| Compound | System | Method | Remark | Work function shift relative to the uncoated surface [eV] |
|---|---|---|---|---|
| bare θ-TaN(0001), ending in Ta | ordered monolayer of the amine C12H27N (R-NH2 → RNH2*, R = dodecyl), 3.84 molecules per nm², 2 per cell | r²SCAN+rVV10 on rev-vdW-DF2 geometries | this kind of calculation missed its lab check; such changes were mostly too negative | -2.71 |